HSE06 run on orthorhombic GeO2 in No. 43 finished: calculated least direct gap = 5.59 eV; vs measured: GeO2 (rutile, P42/mnm): band gap 4.68 eV
HSE06 run on Cu2InAlSe4 in I-4 finished: net magnetic moment = 0.00 μB/atom
phonons alone in r2SCAN, at 300 K run on antiperovskite Ni3InN finished: mean free path of electrons at 300 K = 10.8 nm, phonon-limited resistivity at 300 K = 25.55 μΩ cm
r2SCAN run on NaMg4Sn2 in P42/mnm finished: density = 3.28 g/cm³, cohesive energy = 2.25 eV/atom, states at Fermi level = 0.236 per eV per atom